{"formula": "PdV2S5", "sg": "#12", "xc": "DFT-r2SCAN", "shear elastic modulus [GPa]": 20.1, "E-modulus [GPa]": 53.7, "Poisson ratio": 0.34, "density [g cm⁻³]": 4.35, "incompressibility K [GPa]": 44.7, "Ranganathan–Ostoja-Starzewski anisotropy index": 26}
{"formula": "Pb3Mg3(TeO6)(PO4)2", "sg": "#150", "expt.": "density 5.763 g/cm³ (trigonal, X-ray density, X-ray diffraction)", "xc": "DFT-r2SCAN", "shear elastic modulus [GPa]": 27.6, "E-modulus [GPa]": 74.1, "Poisson ratio": 0.34, "density [g cm⁻³]": 5.74, "incompressibility K [GPa]": 76.8, "Ranganathan–Ostoja-Starzewski anisotropy index": 0.58}
{"formula": "La6BiSb5", "sg": "#12", "xc": "r²SCAN+rVV10", "shear elastic modulus [GPa]": 32.8, "E-modulus [GPa]": 82.5, "Poisson ratio": 0.26, "density [g cm⁻³]": 6.51, "incompressibility K [GPa]": 56.5, "Ranganathan–Ostoja-Starzewski anisotropy index": 1.5}
{"formula": "Ba2ScGeO6", "sg": "#225", "xc": "DFT-r2SCAN", "shear elastic modulus [GPa]": 81.2, "E-modulus [GPa]": 207, "Poisson ratio": 0.28, "density [g cm⁻³]": 6.16, "incompressibility K [GPa]": 154, "Ranganathan–Ostoja-Starzewski anisotropy index": 0.01}
{"formula": "Y6ScZn2", "sg": "#12", "xc": "DFT-r2SCAN", "shear elastic modulus [GPa]": 24.4, "E-modulus [GPa]": 62.6, "Poisson ratio": 0.28, "density [g cm⁻³]": 4.77, "incompressibility K [GPa]": 47.5, "Ranganathan–Ostoja-Starzewski anisotropy index": 1.1}
{"formula": "Y2ScPt3Si4", "sg": "#115", "xc": "DFT-r2SCAN", "shear elastic modulus [GPa]": 52.1, "E-modulus [GPa]": 139, "Poisson ratio": 0.34, "density [g cm⁻³]": 8.48, "incompressibility K [GPa]": 140, "Ranganathan–Ostoja-Starzewski anisotropy index": 0.14}
{"formula": "V3Cr3B4", "sg": "Amm2", "xc": "DFT-r2SCAN", "shear elastic modulus [GPa]": 219, "E-modulus [GPa]": 526, "Poisson ratio": 0.20, "density [g cm⁻³]": 6.31, "incompressibility K [GPa]": 293, "Ranganathan–Ostoja-Starzewski anisotropy index": 0.02}
{"formula": "C12H15ClO3", "sg": "#2", "xc": "r²SCAN+rVV10", "shear elastic modulus [GPa]": 7.1, "E-modulus [GPa]": 18.3, "Poisson ratio": 0.28, "density [g cm⁻³]": 1.48, "incompressibility K [GPa]": 12.7, "Ranganathan–Ostoja-Starzewski anisotropy index": 3.0}